Computed values

the wurtzite cadmium sulfide(10-10) surface (P63mc) (slab thickness = 14.3 Å) was studied in Stillinger-Weber (force field), where its surface energy equals 0.80 J/m².